Simulation summary

Q: What does GGA-PBEsol give for a neutral Si-on-Al antisite in a sheet of AlPSiS (48-atom supercell) (remark: doubtful)?
A: The work function is 4.4 eV.

Q: What does WC give for the (010) surface of La2AgF8 (C2/m) (5.6 Å film)?
A: The work function is 5.7 eV.

Task: estimate the r²SCAN+rVV10 result for RuTi2B2(100) surface (No. 127) (d_slab = 8.7 Å).
Answer: work function 3.9 eV

Q: What does GGA-PBEsol give for Fe4Mn(001) surface (No. 139) (d_slab = 14.0 Å)?
A: The work function is 4.0 eV.